Calculated properties

When Sr₃AsSb in Pmmn, no. 59 is calculated with DFT (r2SCAN), the reciprocal of the direction-averaged inverse hole effective mass is 0.927 mₑ.
When a 2D slab of PbO in P6₃mc, no. 186 (1-layer-thick film) is calculated with vdW-DF-cx, the reciprocal of the direction-averaged inverse hole effective mass is 1.512 mₑ.
We ran DFT (r2SCAN) on Rb2ZrBr5Cl in I4mm (remark: doubtful) and found that its reciprocal of the direction-averaged inverse hole effective mass is 1.168 mₑ.
We ran DFT-PBEsol on Mg₃CdHgSeTe₄ in P1, no. 1 and found that its reciprocal of the direction-averaged inverse hole effective mass is 0.309 mₑ, its Hill-averaged shear modulus GH is 13.00 GPa, its Young's modulus (Voigt–Reuss–Hill average) is 35.21 GPa, its largest normal-mode wavenumber at the simulation cell's Brillouin-zone center is 274.9 cm^-1, its mixing energy relative to Cd₄HgSeTe₄ and Mg₄HgSeTe₄ in the I4̄ structure is 1.006 meV/atom and its isotropic Poisson ratio (VRH) is 0.354.
We ran MN15-L on Mg2TiGeN4 in Pmn21 and found that its reciprocal of the direction-averaged inverse hole effective mass is 1.437 mₑ.
We ran DFT (LDA) on SnGeSi₅C in I4̄, no. 82 and found that its reciprocal of the direction-averaged inverse hole effective mass is 0.284 mₑ.
When Ra2TlTaO6 in Fm-3m is calculated with DFT (r2SCAN) (remark: doubtful), the reciprocal of the direction-averaged inverse hole effective mass is 0.766 mₑ.
We ran DFT (LDA) on Tl₂SnF₂BrCl₃ in C2, no. 5 and found that its reciprocal of the direction-averaged inverse hole effective mass is 0.742 mₑ.
We ran DFT (r2SCAN) on NaCN₄H₃O in Pmma, no. 51 (remark: doubtful) and found that its reciprocal of the direction-averaged inverse hole effective mass is 1.822 mₑ.
We ran vdW-DF3-opt1 on BaBePH in P3m1, no. 156 and found that its reciprocal of the direction-averaged inverse hole effective mass is 3.104 mₑ.
We ran DFT (r2SCAN) on ZnCdGe2N4 in Pc and found that its reciprocal of the direction-averaged inverse hole effective mass is 0.510 mₑ and its mixing energy relative to ZnGeN₂ and CdGeN₂ in the Pna21 structure is 17.34 meV/atom.
When Ca4BiAsO in Cmcm is calculated with SCAN, the reciprocal of the direction-averaged inverse hole effective mass is 0.253 mₑ.
We ran rev-vdW-DF2 on a sheet of Lu2CCl2 in R-3m (1 layer) and found that its reciprocal of the direction-averaged inverse hole effective mass is 0.728 mₑ.
When Ca₅Mg₃C₁₆ in Fmmm, no. 69 is calculated with vdW-DF, the reciprocal of the direction-averaged inverse hole effective mass is 1.742 mₑ.
We ran r²SCAN+rVV10 on a 2D slab of AlSiTe in R3̄m, no. 166 (1-layer-thick film) and found that its reciprocal of the direction-averaged inverse hole effective mass is 2.632 mₑ.
We ran DFT (r2SCAN) on CsTiO6I in C2 (remark: doubtful) and found that its reciprocal of the direction-averaged inverse hole effective mass is 2.557 mₑ.
When BeZn₂TeSe₂ in Cm, no. 8 is calculated with DFT-PBEsol, the reciprocal of the direction-averaged inverse hole effective mass is 0.282 mₑ, the Hill-averaged shear modulus GH is 31.67 GPa, the Young's modulus (Voigt–Reuss–Hill average) is 81.33 GPa, the largest normal-mode wavenumber at the simulation cell's Brillouin-zone center is 494.1 cm^-1, the mixing energy relative to BeZn₂Te₃ and BeZn₂Se₃ in the P3m1 structure is 17.54 meV/atom and the isotropic Poisson ratio (VRH) is 0.284.
We ran optPBE-vdW on Sc₂In₃N₅ in R3m, no. 160 and found that its reciprocal of the direction-averaged inverse hole effective mass is 0.499 mₑ.
When Zr₂SnS₂Se₄ in Cm, no. 8 is calculated with r²SCAN+D3(BJ), the reciprocal of the direction-averaged inverse hole effective mass is 0.299 mₑ.
When a 2D slab of BeTlSbCl₆ in P3, no. 143 (thickness of 2 layers) is calculated with DFT (LDA), the reciprocal of the direction-averaged inverse hole effective mass is 3.920 mₑ.
When In2Ga2S3Se in Cm is calculated with SCAN, the reciprocal of the direction-averaged inverse hole effective mass is 0.406 mₑ.
We ran DFT-PBEsol on Pb₂Ta₂O₇ in C2/m, no. 12 and found that its reciprocal of the direction-averaged inverse hole effective mass is 0.739 mₑ.
When Rb2K2BeAs2 in R-3m is calculated with DFT (r2SCAN) (remark: doubtful), the reciprocal of the direction-averaged inverse hole effective mass is 1.857 mₑ.
When a 2D slab of ReSeTe in P1̄, no. 2 (1-layer-thick film) is calculated with r²SCAN+D3(BJ), the reciprocal of the direction-averaged inverse hole effective mass is 0.726 mₑ.
When SnSiO₄ in I4₁md, no. 109 is calculated with mBJ, the reciprocal of the direction-averaged inverse hole effective mass is 1.652 mₑ.
We ran AM05 on Sr₄ZnCdO₆ in C2/m, no. 12 (remark: doubtful) and found that its reciprocal of the direction-averaged inverse hole effective mass is 1.579 mₑ.
When PbBiO₂F in P2₁/m, no. 11 is calculated with rVV10 (remark: doubtful), the reciprocal of the direction-averaged inverse hole effective mass is 1.906 mₑ.
We ran r²SCAN+D3(BJ)-ATM on YHOSe in P2₁/m, no. 11 (remark: doubtful) and found that its reciprocal of the direction-averaged inverse hole effective mass is 0.854 mₑ.
When a 2D slab of HfSeH₂ in R3̄m, no. 166 (1-layer-thick film) is calculated with rVV10, the reciprocal of the direction-averaged inverse hole effective mass is 0.417 mₑ.
When InGa2TeSe2 in Cm is calculated with r²SCAN+D3(BJ)-ATM, the reciprocal of the direction-averaged inverse hole effective mass is 0.281 mₑ.
We ran DFT (r2SCAN) on Sr₂Bi₂NiTe₂O₁₂ in R3̄, no. 148 and found that its reciprocal of the direction-averaged inverse hole effective mass is 4.234 mₑ and its largest on-site spin moment is 1.688 μB.
When MgCdZnSe₃ in Imm2, no. 44 is calculated with SCAN+rVV10, the reciprocal of the direction-averaged inverse hole effective mass is 0.370 mₑ.